Calculated properties

r²SCAN run on boundary diffusion of Nb in fcc Ir along the Σ11 (113)[1-10] symmetric tilt boundary (remark: this method missed its lab check) finished: E_seg relative to the most stable bulk Ir site (negative = bound) = -0.09 eV